crystal & symmetry & theory & E_f [eV atom⁻¹] & experiment \\
\hline
Fe5Y & F-43m & r²SCAN & 0.09 & - \\
Pd2Ba3As2 & Immm & r2SCAN+rVV10 & -1.04 & - \\
MnSi & P21/c & r²SCAN & -0.24 & MnSi (P213): formation enthalpy -14.48 kcal/mol (298 K) \\
Sc5TaRh6 & Cmmm & r²SCAN & -0.95 & - \\
ZnSr2GeN & P21/m & r²SCAN & -0.65 & - \\
Ta3ScCa3N8 & R-3m & r²SCAN & -1.45 & - \\
Ga2AgMg2 & C2/m & r²SCAN & -0.13 & - \\
Sc5Sb4Se & Immm & r²SCAN & -1.26 & - \\
tetragonal Al3PdCe & - & r²SCAN & -0.71 & - \\
RhInSbO6 & P-31c & r²SCAN & -1.39 & - \\
PaK3S8 & I-42m & r2SCAN+rVV10 & -1.17 & - \\
MnBi2SbO8 & Cmmm & r2SCAN+U & -1.42 & - \\
Mo2MnCaO8 & I-4m2 & r2SCAN+U & -2.28 & - \\
GaHf2Sb3 & P-4m2 & r²SCAN & -0.51 & - \\
MnKF4 & P21/c & r2SCAN+U & -2.97 & - \\
TaZr5C6 & C2/m & r²SCAN & -0.98 & - \\
Pt2Pd9Co & P4/mmm & r²SCAN & -0.02 & - \\
La8IrPt5 & I-4 & r²SCAN & -1.07 & - \\
Pd2Ba3 & R-3c & r²SCAN & -0.47 & - \\
NO2BrF4 & Pnma & r2SCAN+rVV10 & -0.67 & - \\
BaSn & I41/amd & r²SCAN & -0.81 & - \\
PtRhCa2P2 & Pmc21 & r²SCAN & -1.19 & - \\
C7H15B10N & P-1 & r2SCAN+rVV10 & -0.07 & - \\
C30H18O6 & P-1 & r2SCAN+rVV10 & -0.06 & - \\